Simulation summary

With B3LYP-D4/C-PCM with no outer waters, we obtain for [NbF4(OH)(H2O)] in aqueous solution (distorted octahedral, singlet) a shortest bond length from Nb to F of 1.910 Å, a longest bond length from Nb to F of 1.916 Å, a bond length from Nb to hydroxide of 1.819 Å and a bond length from Nb to water of 2.258 Å.